Computed values

HSE06 run on AlIn4As5(100) (I-4, tetragonal), thickness t = 14.2 Å finished: theoretical smallest valence-to-conduction band gap at the same k-point = 1.483 eV
HISS run on PtTe5 (P2/m, monoclinic) finished: theoretical bandgap energy = 0.00 eV
r²SCAN+D3(BJ)-ATM run on TiAgScS4 (Imma, orthorhombic), Sb replacing Ti, 1/4 substitution finished: theoretical energy separation between the highest filled and lowest empty states = 0.000 eV
r²SCAN run on B3P2As (P3m1), (11-20) surface, 9.8 Å film finished: surface energy γ = 1.84 J m-2